[rMS-RPBEl] LaTa2Ge2 in I4/mmm: cell volume per atom = 20 Å3/atom